Compound & System & Functional & Remark & Te 3d XPS chemical shift relative to the defect-free host [eV] & Te 3d initial-state CLS vs. defect-free bulk [eV] & Final-state relaxation contribution to the Te 3d BE shift from the perfect-lattice value [eV] \\
\hline
cubic cadmium telluride & Vac_Cd-H_i complex, charge -1, atom: Te with 1 H at 1.67 Å and 3 Cd at 2.91 Å, 1.7 Å from the defect & r2SCAN ΔSCF & such values missed their lab check, which had only other elements & 0.69 & 0.38 & 0.31 \\